First-principles data

Co<sub>3</sub>Al<sub>2</sub> [No. 123], +1% biaxial strain in the (001) plane / SevenNet-0 (machine-learned potential) / strain energy E<sub>s</sub> 1.328 meV atom⁻¹ / average in-plane stress (σ<sub>xx</sub> + σ<sub>yy</sub>)/2 (tensile > 0) 1.874 GPa
η-AuSn4 [Ccce], +1.2% uniaxial strain along [100] / DFT-PBEsol (remark: doubtful) / strain energy E<sub>s</sub> 0.483 meV atom⁻¹
Cr<sub>4</sub>ZrSe<sub>8</sub> [No. 164], +1.5% biaxial strain in the (0001) plane / SevenNet-0 (machine-learned potential) / strain energy E<sub>s</sub> 3.103 meV atom⁻¹ / average in-plane stress (σ<sub>xx</sub> + σ<sub>yy</sub>)/2 (tensile > 0) 1.531 GPa
Ta<sub>3</sub>WS<sub>6</sub> [No. 146], +2.4% uniaxial strain along [11-20] / PET-MAD-S 1.6 (machine-learned potential) / strain energy E<sub>s</sub> 3.217 meV atom⁻¹ / stress along the uniaxial loading direction (positive for tension) 2.236 GPa
PtSCl<sub>2</sub> [No. 2], +2.4% biaxial strain in the (100) plane, other dimensions held / r²SCAN+rVV10 / strain energy E<sub>s</sub> 4.264 meV atom⁻¹ / average in-plane stress (σ<sub>xx</sub> + σ<sub>yy</sub>)/2 (tensile > 0) 1.379 GPa
Nb3Si5C8 [P3m1], +1.2% uniaxial strain along [1-100] / SevenNet-0 (machine-learned potential) / strain energy E<sub>s</sub> 1.125 meV atom⁻¹ / stress along the uniaxial loading direction (positive for tension) 2.592 GPa
TiTaNbMo6 [P312], +0.75% biaxial strain in the (0001) plane / MACE-MPA-0 (machine-learned potential) / strain energy E<sub>s</sub> 1.754 meV atom⁻¹ / average in-plane stress (σ<sub>xx</sub> + σ<sub>yy</sub>)/2 (tensile > 0) 2.302 GPa
C14 TiCr2 [P63/mmc], -2.25% biaxial strain in the (10-10) plane, other dimensions held / CHGNet 0.3.0 (machine-learned potential) / strain energy E<sub>s</sub> 18.94 meV atom⁻¹ / average in-plane stress (σ<sub>xx</sub> + σ<sub>yy</sub>)/2 (tensile > 0) -10.84 GPa
MgZnSSe [No. 160], +2% biaxial strain in the (10-10) plane, other dimensions held / DFT-PBEsol / strain energy E<sub>s</sub> 7.151 meV atom⁻¹ / average in-plane stress (σ<sub>xx</sub> + σ<sub>yy</sub>)/2 (tensile > 0) 2.575 GPa
stannite Cu<sub>2</sub>HgGeS<sub>4</sub>, +1% uniaxial strain along [100] / DFT-PBEsol / strain energy E<sub>s</sub> 0.242 meV atom⁻¹ / stress along the uniaxial loading direction (positive for tension) 0.491 GPa
Hf<sub>4</sub>ZrTi<sub>3</sub>O<sub>4</sub> [No. 8], -0.8% biaxial strain in the (010) plane / MACE-MPA-0 (machine-learned potential) / strain energy E<sub>s</sub> 1.773 meV atom⁻¹ / average in-plane stress (σ<sub>xx</sub> + σ<sub>yy</sub>)/2 (tensile > 0) -2.508 GPa
tantalum(V) oxide (Ta<sub>2</sub>O<sub>5</sub>) [No. 59], +1% uniaxial strain along [100], other dimensions held / DFT-PBEsol / strain energy E<sub>s</sub> 1.398 meV atom⁻¹ / stress along the uniaxial loading direction (positive for tension) 3.660 GPa
V4CuNi3 [Fmm2], +1.5% biaxial strain in the (001) plane / PET-OMAD-S (machine-learned potential) / strain energy E<sub>s</sub> 5.625 meV atom⁻¹ / average in-plane stress (σ<sub>xx</sub> + σ<sub>yy</sub>)/2 (tensile > 0) 5.139 GPa
Sc<sub>2</sub>Si<sub>4</sub>O<sub>11</sub> [No. 2], -1.6% uniaxial strain along [100] / r²SCAN+D3(BJ) / strain energy E<sub>s</sub> 1.679 meV atom⁻¹ / stress along the uniaxial loading direction (positive for tension) -2.139 GPa
tetragonal calcium titanium oxide, +0.8% uniaxial strain along [100] / DFT-PBEsol / strain energy E<sub>s</sub> 0.460 meV atom⁻¹ / stress along the uniaxial loading direction (positive for tension) 1.915 GPa
chalcopyrite copper gallium selenide [No. 122], +1.6% biaxial strain in the (110) plane / SevenNet-0 (machine-learned potential) / strain energy E<sub>s</sub> 3.232 meV atom⁻¹ / average in-plane stress (σ<sub>xx</sub> + σ<sub>yy</sub>)/2 (tensile > 0) 1.426 GPa
Ni<sub>2</sub>AgCu<sub>2</sub>Al<sub>5</sub> [No. 12], -2.4% biaxial strain in the (010) plane / SevenNet-0 (machine-learned potential) / strain energy E<sub>s</sub> 8.150 meV atom⁻¹ / average in-plane stress (σ<sub>xx</sub> + σ<sub>yy</sub>)/2 (tensile > 0) -3.989 GPa
Pb3STeSe [C2/m], +2.4% biaxial strain in the (100) plane / MACE-MPA-0 (machine-learned potential) / strain energy E<sub>s</sub> 5.288 meV atom⁻¹ / average in-plane stress (σ<sub>xx</sub> + σ<sub>yy</sub>)/2 (tensile > 0) 1.066 GPa
Fe<sub>2</sub>CoGe [No. 216], +2% biaxial strain in the (110) plane / MACE-MPA-0 (machine-learned potential) / strain energy E<sub>s</sub> 10.15 meV atom⁻¹ / average in-plane stress (σ<sub>xx</sub> + σ<sub>yy</sub>)/2 (tensile > 0) 6.555 GPa
NpCo<sub>2</sub> [No. 227], +1.5% biaxial strain in the (001) plane / DFT (LDA) (remark: doubtful) / strain energy E<sub>s</sub> 4.076 meV atom⁻¹ / average in-plane stress (σ<sub>xx</sub> + σ<sub>yy</sub>)/2 (tensile > 0) 3.291 GPa
NbGeC<sub>2</sub> [No. 156], -1% biaxial strain in the (0001) plane / MACE-MPA-0 (machine-learned potential) / strain energy E<sub>s</sub> 2.497 meV atom⁻¹ / average in-plane stress (σ<sub>xx</sub> + σ<sub>yy</sub>)/2 (tensile > 0) -3.104 GPa
C<sub>6</sub>H<sub>16</sub>B<sub>2</sub>Cl<sub>4</sub>N<sub>2</sub> [No. 2], +4.5% biaxial strain in the (001) plane, other dimensions held / rVV10 / strain energy E<sub>s</sub> 3.265 meV atom⁻¹ / average in-plane stress (σ<sub>xx</sub> + σ<sub>yy</sub>)/2 (tensile > 0) 0.969 GPa
Ga<sub>3</sub>AlP<sub>2</sub>As<sub>2</sub> [No. 42], +1.5% biaxial strain in the (100) plane, other dimensions held / PBEsol+D3 / strain energy E<sub>s</sub> 5.759 meV atom⁻¹ / average in-plane stress (σ<sub>xx</sub> + σ<sub>yy</sub>)/2 (tensile > 0) 2.789 GPa
W2Mo2Ni [P1], -0.75% biaxial strain in the (001) plane / EAM (force field) / strain energy E<sub>s</sub> 2.168 meV atom⁻¹ / average in-plane stress (σ<sub>xx</sub> + σ<sub>yy</sub>)/2 (tensile > 0) -3.034 GPa